First-principles data

[the study of a defect (r2SCAN, against HSE06's band edges)] tetragonal PdS, Os-on-Pd substitution (Os_Pd): ΔH_f of the defect at E_F = E_VBM + E_g/2 in its most favorable growth limit = 2.00 eV
[the study of a defect (r2SCAN+rVV10, against HSE06's band edges)] Ag2CdSnSe2S2 in C2, monoclinic, Sb-on-Sn substitution (Sb_Sn): ΔH_f of the defect at E_F = E_VBM + E_g/2 in its most favorable growth limit = 0.65 eV
[the study of a defect (r2SCAN, against HSE06's band edges)] La3Ga5HfO14 in P321, trigonal, Cu interstitial defect (Cu_i): ΔH_f of the defect at E_F = E_VBM + E_g/2 in its most favorable growth limit = 1.73 eV, interstitial incorporation energy of copper from its elemental phase, with the Fermi level at the centre of the band gap = 1.73 eV
[the study of a defect (r2SCAN, against HSE06's band edges)] Bi2WO6 in Pca21, orthorhombic, Co-on-Bi substitution (Co_Bi): ΔH_f of the defect at E_F = E_VBM + E_g/2 in its most favorable growth limit = 1.87 eV